Simulation summary

Crystal & Space group & System & Method & Conduction band minimum below the vacuum level [eV] \\
\hline
SrSn5Te6(0 1 0) surface & C2/m & 13.5 Å film & HISS & 4.21 \\